Calculated properties

At the WC level, a (11-20) slab of CoCu (P-6m2) (7.4 Å thick film) shows a magnetic moment per atom of 0.8 μ_B/atom.
At the DFT (PBE) level, Mg substituting for Zn in SrZn2Sb2 (P-3m1) (1 in 12) (remark: doubtful) shows a density of states N(E) averaged over approximately E_F ± 0.4 eV of 0.050 states/eV per atom.